| compound | symmetry | case | method | remark | result | expt. |
|---|---|---|---|---|---|---|
| Sc3ZrGa12 | #123 | point defect Cd_{Sc} (site 2 of 2), on 1 of 6 sublattice sites | DFT-r2SCAN | doubtful | electronic DOS in a window of about ±0.4 eV centered on the Fermi energy 0.344 states/eV per atom | - |
| GdPtP | #187 | - | PBEsol+SOC | - | electronic DOS in a window of about ±0.2 eV centered on the Fermi energy 0.406 states/eV per atom; largest on-site spin moment 6.752 μB; highest atom-resolved orbital moment m_L in absolute value 0.052 μB | - |
| Ti3TaAl2N2 | P3m1 | neutral Al vacancy (next to 6 Al and 6 Ti), 32-atom cell | HSE12 | - | electronic DOS in a window of about ±0.4 eV centered on the Fermi energy 0.337 states/eV per atom | - |
| Pb4SSe2Te | R3m | (11-20) surface, 10.8 Å film | DFT-r2SCAN | - | surface energy per unit area 0.39 J/m² | - |
| ZnGeO3 | Pnma | Ti substituting for Ge, 12.5% Ti | HSEsol | - | calculated maximum gap around the Fermi energy 4.530 eV; calculated electronic gap between occupied and empty levels 4.530 eV | - |
| TiMo2Al2 | #127 | - | DFT-PBEsol | without LO-TO splitting | highest-frequency Γ mode without LO–TO splitting 501 1/cm | - |
| BaZn2Sb2 | I4/mmm | Te substituting for Sb, 1 in 10 | WC | - | electronic DOS in a window of about ±0.4 eV centered on the Fermi energy 0.148 states/eV per atom | - |
| Cs3RbSc4S8 | #160 | - | DFT-PBEsol | - | Debye temperature from elastic constants 310.2 K | - |
| MnIrPtGa | I-4m2 | neutral Ga vacancy, 32-atom cell | r2SCAN+rVV10 | - | electronic DOS in a window of about ±0.4 eV centered on the Fermi energy 0.354 states/eV per atom; cell spin magnetic moment 0.036 μB; largest on-site spin moment 3.964 μB | - |
| Zr2CoNi | #11 | - | PET-OMat-S (machine-learned potential) | - | incompressibility 140 GPa | - |
| delafossite LaCuO2 | - | point defect Eu_{La}, dopant: Eu, 6.25% | DFT-PBEsol | - | lattice constant a 3.814 Å; unit cell dimension c 16.75 Å; mean dopant–neighbour distance over the 6 closest atoms 2.372 Å; ΔV_atom/V_atom -0.534 % | - |
| KNCO(11-20) surface | #160 | film 8.3 angstroms in thickness | r2SCAN+rVV10 | - | conduction band minimum below the vacuum level 0.95 eV | - |
| Ca3Cu2O5 | #71 | - | DFT-PBEsol | - | electronic DOS in a window of about ±0.2 eV centered on the Fermi energy 0.228 states/eV per atom; G_VRH 68.95 GPa; VRH-averaged elastic modulus E 175.2 GPa; Voigt-Reuss-Hill Poisson ratio ν_VRH 0.270; v_L (polycrystal) 6.928 km s⁻¹; S-wave velocity of the polycrystalline material 3.888 km s⁻¹ | - |
| PdCuZnAl | - | (110) film, about 11 Å thick, with In for the outermost Al | DFT-r2SCAN | - | electronic DOS in a window of about ±0.2 eV centered on the Fermi energy 0.309 states/eV per atom | - |
| GaSb | P42/mnm | (001) surface, 4.3 Å film | vdW-DF-cx | - | ionization potential (IP) 5.09 eV | GaSb (F-43m): ionisation energy 4.71 eV (photothreshold) |
| CrSbS3(001) surface | #62 | film 18.8 angstroms in thickness | r2SCAN+rVV10 | - | surface energy per unit area 0.32 J/m² | - |